We ran PBE on NaLaTi2O6 in Imma and found that its calculated least direct gap is 0.37 eV.